Computed values

According to r²SCAN+U+rVV10, Cl2 Fe1 I2 in Cmmm has a nearest neighbours (Fe–Cl) of 2.34 Å and a nearest neighbours (Fe–I) of 2.91 Å.
According to HSE06, Ba3 P3 Sn1 in P2₁/c has a calculated least direct gap of 1.39 eV, a calculated band gap with spin-orbit coupling of 1.38 eV and a calculated least direct gap with spin-orbit coupling of 1.39 eV.
According to r²SCAN+rVV10 shifted to the HSE06 gap, PbCdIn2Cl6 in P4mm has a refractive index at 589 nm (across c) of 2.06 and a refractive index at 589 nm (along c) of 2.08.
According to r²SCAN + SOC, Rb3MoN3 in Cmcm has a valence spin splitting of 0.00 meV, a valence spin splitting coefficient α of 0.00 eV Å, a conduction spin splitting of 0.00 meV and a conduction spin splitting coefficient α of 0.00 eV Å.
At the r2SCAN level, MgHgSnS4 in Imma shows a field gradient Vzz (Mg) of 0.57 ×10²¹ V/m², a field gradient's asymmetry (Mg) of 0.54, a quadrupole coupling size (Mg) of 2.72 MHz, a highest NQR line (Mg) of 0.778 MHz, a field gradient Vzz (Sn) of -7.84 ×10²¹ V/m² and a field gradient's asymmetry (Sn) of 0.43.
According to r2SCAN, BaAuSn2 in C2/c has an interband ε2 (3 eV) of 13 and an interband ε2 (5 eV) of 5.8.
At the r2SCAN level, Ca1 Ge3 Ir1 in I4mm shows a width of hyperbolic range of 0.00 eV and a mean interband ε2 from 800 to 2500 nm of 39.
At the r2SCAN level, Ba2 Mg2 Sr3 in Cmmm shows an electrons per atom (filled shells, Ba 5p) of 6.0 and a band centre from the Fermi level (filled shells, Ba 5p) of -14.61 eV.
According to r2SCAN, Ga2 Ir1 La1 Ru1 in I4̄m2 has a bulk modulus of 122 GPa.
At the r²SCAN+rVV10 level, C₆H₁₂Cl₄Hg₂N₄ in Fddd shows an electrons per atom (filled shells, Hg 5d) of 9.9, a band centre from the valence band top (filled shells, Hg 5d) of -5.57 eV, an electrons per atom (filled shells, C 2p) of 2.8, a band centre from the valence band top (filled shells, C 2p) of -5.67 eV, an electrons per atom (filled shells, N 2p) of 3.6 and a band centre from the valence band top (filled shells, N 2p) of -4.25 eV.
According to r2SCAN, Ag9 Pd2 Pt1 in P4/mmm has a volume of 16.6 Å³/atom.
At the r2SCAN level, SrBiO3 in C2/c shows a field gradient Vzz (Sr) of -5.75 ×10²¹ V/m², a field gradient's asymmetry (Sr) of 0.97, a quadrupole coupling size (Sr) of 42.4 MHz and a highest NQR line (Sr) of 6.50 MHz.